Task: estimate the HSE06 result for Al₆B₁₉N₅O₃₀ [R3m, No. 160].
Answer: calculated energy gap 8.73 eV

Task: estimate the DD-RSH-CAM with spin-orbit coupling result for K₂NaAlAs₂ (potassium sodium aluminum arsenide) [Ibam, No. 72].
Answer: calculated energy gap 2.38 eV

Q: What does GW (G0W0 from r²SCAN) give for AsHgO₃ [P3̄1m, No. 162] (start: r²SCAN)?
A: The calculated energy gap is 3.36 eV.

Q: What does r²SCAN give for RbBaNi2H6 [Fm-3m]?
A: The calculated energy gap is 0.00 eV.

Task: estimate the r²SCAN result for Ca₃In intermetallic [Fm3̄m, No. 225].
Answer: calculated energy gap 0.00 eV

Q: What does HSE06 give for B₂C₂Ca [Pbcn, No. 60]?
A: The calculated energy gap is 0.77 eV.

Task: estimate the HSE06 result for BrCs₂F₄Ga [P4/mmm, No. 123].
Answer: calculated energy gap 4.05 eV

Task: estimate the HSE06 result for F₃OTa [Imm2, No. 44].
Answer: calculated energy gap 4.98 eV